* Ag segregated to the Σ3 (112)[11̄0] coherent twin STGB in body-centred cubic Mo, Mo-site substitution, solute areal density 2.74 nm⁻²: r2SCAN shortest silver-molybdenum distance 2.71 angstrom, Bader charge of the Ag solute -0.60 e, Δδn (normal expansion, relative to clean GB) 0.01 angstrom